First-principles data

Formula; System; Method; Remark; Result
bare (0001) face of ruthenium; "RuO4 adsorbed on a full inhibitor layer of acetylacetone (enol) (bound by Hacac → C5H7O2* + ½ H2; 2.5 per nm²), less one molecule per cell,, 1.57 nm² slab cell, gas phase at 10 Pa"; transition-state theory on rev-vdW-DF2//r²SCAN+rVV10; "not checked against measurements; with estimated vibrations"; log10 of the equilibrium fractional coverage by the intact molecule, ignoring reactions (250 °C) 0.0
amorphous Ga-Zn oxide (Ga:Zn = 1:2); metal atom (of those within 4 Å) whose 1s level changes most at interstitial H (charge +1); LAK ΔSCF on r²SCAN geometries; "not checked against measurements; a learned potential made the glass; most sites include a lasting rearrangement of the glass"; scatter (1σ) of the core-level Ga 2p binding-energy shift (over 5 sites where that is Ga) 0.28 eV
InGaZnO4 in a low-density amorphous state at 4.75 g/cm³; In atom (bonded to 5 O at 2.08 to 2.44 Å), quenched structure 5, no defects; r²SCAN with semicore states; "such values missed their lab check, which had only other elements; a learned potential made the glass"; quadrupole coupling C_Q of ¹¹⁵In -361 MHz
bilayer of α-In2Se3-type Ga2Se3 (fourfold side down) sliding from AbBcA BcCaB to AbBcA CaAbC stacking; stacking order: bottom → top, anions: uppercase; rev-vdW-DF2; not checked against measurements; lattice constant (fixed at the lone layer's) 3.808 Å